reaction Hf(N(CH3)2)N* → Hf(N(CH3)2)* + N* on Hf/N-terminated HfN(100)
functional: r2SCAN+rVV10//rev-vdW-DF2
remark: the same calculation in rev-vdW-DF2 missed its lab check; the program warned about an electronic state; the saddle has no imaginary mode on a rigid slab
transition-state energy relative to the adsorbed reactant: 2.76 eV

the gas-phase protolysis CoCp2 + HI → CoCpI + CpH
functional: PW6B95-D3(BJ)//ωB97X-D3(BJ)
remark: the same calculation in ωB97M-V missed its lab check on activation energies
transition-state enthalpy at 298 K (relative to the separated reactants, doublet path, step 1 of 2): 51.4 kJ/mol

cubic aluminum arsenide (space group F-43m, no. 216), As_Al at the (110) APB, after shear displacement parallel to the boundary plane, starting from the ideal structure, defect charge q = 0
functional: DFT-r2SCAN
remark: not checked against measurements; the reference site may not be converged
E_seg at the site nearest the fault plane, negative for binding: -0.846 eV

amorphous InGaZnO4 of low density (5.24 g/cm³), O atom (bonded to 2 In and 1 Zn at 1.94 to 2.19 Å), defect-free, quenched sample 8
functional: LAK on r2SCAN geometries
remark: such values missed their lab check; a learned potential made the glass
¹⁷O quadrupole coupling constant (C_Q): 4.81 MHz